| Crystal | Symmetry | Case | Method | Remark | Result |
|---|---|---|---|---|---|
| Ba₂ZrTiO₆ | P4/mmm | at 16 GPa | DFT-PBEsol | - | unit-cell parameter a 5.603 Å; unit-cell parameter c 3.994 Å; density ρ 6.751 g/cc; average nearest-neighbor distance 2.117 Å; smallest first-neighbour distance of barium 2.801 Å; distance from barium to the furthest atom in its first coordination sphere 2.813 Å |
| LuScSi₂O₇ | C2 | +3.6% (100) biaxial strain | HSEsol | - | calculated minimum direct band gap 6.506 eV |
| ordered Mg₀.₂Zn₀.₈O | R3̄m | - | DFT (LDA) | doubtful | reciprocal of the direction-averaged inverse hole effective mass 1.007 m0 |
| HfAlN | P31m | - | DFT-PBE | - | formation energy per atom -0.64 eV/atom |
| InGaAl2S5O | P1 | -3% biaxial strain in the (001) plane | hybrid DFT (HSE06) | - | calculated minimum direct band gap 2.865 eV |
| LuCoMnSi₂ | I4̄m2 | at the lattice parameters of PrCoMnSi₂ | DFT-PBEsol | - | net magnetic moment μ 0.18 μB/atom |
| ordered Ga₀.₇₅Al₀.₂₅N | P3m1 | [0001] axis strained uniaxially by +0.8% | PET-OMAD-S (machine-learned potential) | - | elastic strain energy 0.684 meV atom⁻¹; uniaxial normal stress (compression negative) 2.536 GPa |
| Mg₂TiGeO₆ | R3 | -0.8% (0001) biaxial strain | rigid-ion Morse (force field) | - | elastic strain energy 1.802 meV atom⁻¹; mean in-plane normal stress in the tension-positive convention -3.556 GPa |
| FeCo₇ | P4/mmm | [100] axis strained uniaxially by -0.5% | SevenNet-0 (machine-learned potential) | - | V/N 10.9 Å3/atom |
| PtCd₂Zn | P4/mmm | [001] axis strained by +2%, remaining dimensions unchanged | DFT-PBE | - | N(E) within ~0.2 eV of EF 0.347 states/eV per atom; average vF 9.695 10⁵ m/s |
| SnGeTe2 | P4/mmm | - | PET-OMAD-S (machine-learned potential) | - | energy difference ΔE with respect to the R3̄m ordered configuration 22.91 meV atom⁻¹ |
| BaSnHf₂O₆ | Pmm2 | - | DFT-PBE | doubtful: it includes the strain energy of another functional's geometry | formation energy per atom -2.86 eV/atom |